First-principles data

Calculations on rhombohedral Sc2O3 (scandium oxide) (space group R-3c, #167) with r2SCAN+rVV10 yield a net magnetic moment of 0.0 μB/atom.

Calculations on NbCrP3 (space group P21/m) with r2SCAN+rVV10 yield a net magnetic moment of 0.0 μB/atom.